Computed values

| Crystal | System | Method | Remark | Ea from the adsorbed state [eV] | ΔETS (vs. separated reactants) [eV] |
|---|---|---|---|---|---|
| Si(100)-(2×1), with one H on each dimer atom | reaction Si-H* + Si2Cl6 → Si-Si(SiCl3)Cl2* + HCl, 1.18 nm² cell | rev-vdW-DF2//r2SCAN+rVV10 | r2SCAN+rVV10 missed its lab check on barriers | 1.73 | 1.27 |